Calculated properties

Sr3HfZr2O9 (P4/mmm)
functional: r2SCAN
lattice parameter a: 4.135 Å
cell parameter along the c axis: 12.41 Å
crystal density: 6.009 g/cm³
average nearest-neighbor distance ⟨dNN⟩: 2.233 Å

zircon-type calcium chromate(VI)
functional: PBE
lattice parameter a: 7.337 Å
cell parameter along the c axis: 6.314 Å
crystal density: 3.050 g/cm³
average nearest-neighbor distance ⟨dNN⟩: 1.785 Å
shortest bond length from Cr to its first coordination sphere: 1.657 Å
maximum first-shell bond length around chromium: 1.657 Å
observed: a = 7.242, c = 6.29 Å (chromatite), density = 3.22 g/cm³ (293 K)